DFT results

Q: What does PBEsol give for AgAuCd2Bi2 [R3m, #160]?
A: The calculated bandgap is 0.00 eV.

Task: estimate the GW (G₀W₀@PBE) result for cubic K2TeCl6 (at 4 GPa).
Answer: calculated bandgap 3.40 eV

Q: What does optB88-vdW give for HfSnS2Se2 [Pm, #6] ([001] axis strained uniaxially by -1%)?
A: The calculated bandgap is 0.00 eV.

Task: estimate the HSEsol result for CsNbO3 [Pm-3m, #221].
Answer: calculated bandgap 2.24 eV